- ReAu5Bi3Sb3As6 in P-3, (11-20) surface: DFT-r2SCAN E$_{surf}$ 0.45 J/m²